DFT results

orthorhombic Ag2LiCl4 (Imma) was studied in DFT-HSE06, where its calculated smallest direct band-gap energy Eg,dir equals 0.88 eV.
orthorhombic Hf2LiN3 (Cmcm) was studied in DFT-HSE06, where its calculated smallest direct band-gap energy Eg,dir equals 1.54 eV, its calculated energy gap including spin-orbit interaction equals 1.52 eV and its calculated smallest direct gap including spin–orbit coupling (SOC) equals 1.52 eV.
Within r²SCAN+rVV10, monoclinic Tm2NdRb3Se6 (C2/m) (remark: 4f levels left out) is found to have a calculated smallest direct band-gap energy Eg,dir of 2.69 eV.
Within DFT-HSE06, rhombohedral Tl3SbS3 (R3m) is found to have a calculated smallest direct band-gap energy Eg,dir of 1.93 eV, a calculated energy gap including spin-orbit interaction of 1.58 eV and a calculated smallest direct gap including spin–orbit coupling (SOC) of 1.82 eV. Experimentally, it has a band gap of 1.8 eV.
Na2Sm2Ti3O10 (I4/mmm) was studied in DFT-r2SCAN (remark: 4f levels left out), where its calculated smallest direct band-gap energy Eg,dir equals 2.85 eV.
Within DFT-HSE06, cubic Sn4Cu3SrO12 (Im-3) is found to have a calculated smallest direct band-gap energy Eg,dir of 3.08 eV and a calculated energy gap including spin-orbit interaction of 3.08 eV.
orthorhombic CuSbTe (Pnma) was studied in DFT-HSE06, where its calculated smallest direct band-gap energy Eg,dir equals 0.53 eV, its calculated energy gap including spin-orbit interaction equals 0.08 eV and its calculated smallest direct gap including spin–orbit coupling (SOC) equals 0.26 eV.
tetragonal CoRbO2 (I-42d) was studied in DFT-HSE06, where its calculated smallest direct band-gap energy Eg,dir equals 2.81 eV.
monoclinic Sn5BF13 (P21/c) was studied in DFT-HSE06, where its calculated smallest direct band-gap energy Eg,dir equals 4.95 eV, its calculated energy gap including spin-orbit interaction equals 4.90 eV and its calculated smallest direct gap including spin–orbit coupling (SOC) equals 4.92 eV.
orthorhombic SrKP (Pnma) was studied in DFT-HSE06, where its calculated smallest direct band-gap energy Eg,dir equals 2.03 eV and its calculated energy gap including spin-orbit interaction equals 1.96 eV.
hexagonal SnAt2 (P63mc) was studied in DFT-HSE06, where its calculated smallest direct band-gap energy Eg,dir equals 1.51 eV, its calculated energy gap including spin-orbit interaction equals 0.85 eV and its calculated smallest direct gap including spin–orbit coupling (SOC) equals 0.85 eV.
Within DFT-HSE06, TbBiI6 (C2) (remark: 4f levels left out) is found to have a calculated smallest direct band-gap energy Eg,dir of 3.67 eV.